Calculated properties

zinc-blende BN, complex of a B vacancy defect and a C substitutional on N, charge -1, spin 1/2, about Cs symmetry, nucleus: B with 4 N at 1.50 to 1.58 Å, 1.5 Å from the atom with the most spin, mean of 2 alike; HSE06 (remark: in a test radical the isotropic part was over 25% off the all-electron value); isotropic ¹¹B hyperfine coupling constant -14.0 MHz; A$_{dip}$(¹¹B) (A∥ = A$_{iso}$ + 2A_dip) 1.89 MHz